According to r2SCAN, praseodymium oxysulphide [P3̄m1] (evaluated at temperature T = 600 K) has a median phonon mean free path for heat conduction of 34 nm, a median v_g of heat-carrying phonons of 2.8 km s⁻¹ and a median lifetime of heat-carrying phonons of 11 ps.
According to r2SCAN, Y₃O₂(SeO₃)₂Cl [Pnma] (evaluated at temperature T = 600 K) has a median phonon mean free path for heat conduction of 6.6 nm, a median v_g of heat-carrying phonons of 2.2 km s⁻¹ and a median lifetime of heat-carrying phonons of 2.9 ps.
At the r²SCAN+U level, InGa₂MoO₆ [C2/c] (evaluated at temperature T = 300 K) shows a median phonon mean free path for heat conduction of 170 nm, a median v_g of heat-carrying phonons of 3.1 km s⁻¹ and a median lifetime of heat-carrying phonons of 43 ps.
At the r²SCAN+U level, BiFe₂InO₆ [R3] (evaluated at temperature T = 300 K) shows a median phonon mean free path for heat conduction of 67 nm, a median v_g of heat-carrying phonons of 2.8 km s⁻¹ and a median lifetime of heat-carrying phonons of 21 ps.